formula; symmetry; case; theory; remark; smallest-magnitude principal value of the ⁴⁷Ti hyperfine tensor [MHz]; intermediate-magnitude principal value of the ⁴⁷Ti hyperfine tensor [MHz]; principal value of A(⁴⁷Ti) with the largest magnitude [MHz]; core-polarization contribution to the ⁴⁷Ti isotropic hyperfine coupling [MHz]
rutile TiO2; P42/mnm; F on O's site next to F on O's site, charge 0, spin 1, about C2 symmetry, nucleus: Ti with 6 O at 1.91 to 2.00 Å, 3.56 Å from the atom with the most spin, mean of 2 alike; HSE06; "hardly checked against measurements for such a metal; much of the isotropic part may be the PAW potential's error; the orbital term is left out, and may be large"; -1.00; -1.16; -1.69; 0.54